First-principles data

Compound & Space group & Theory & Remark & Result \\
\hline
La$_{4}$Ni$_{2}$O$_{12}$TiZr & P$\bar{1}$ & r²SCAN+U & - & largest atomic moment 1.66 μB; magnetisation 0.00 T; lead of parallel spins over the best other order -65 meV per magnetic atom \\
Mg$_{4}$NiO$_{5}$ & P$\bar{3}$m1 & r²SCAN+U & the magnetic order is undecided & largest atomic moment 1.68 μB; magnetisation 0.08 T; lead of parallel spins over the best other order -72 meV per magnetic atom \\
Nb6InSb & Pm-3 & r2SCAN & the magnetic order is undecided & largest atomic moment 0.05 μB; magnetisation 0.05 T; size of the spin polarisation at Fermi level 4 %; lead of parallel spins over the best other order 1 meV per magnetic atom \\
Mg4FeO5 & I4/m & r²SCAN+U & - & largest atomic moment 3.42 μB; magnetisation 0.00 T; lead of parallel spins over the best other order -34 meV per magnetic atom \\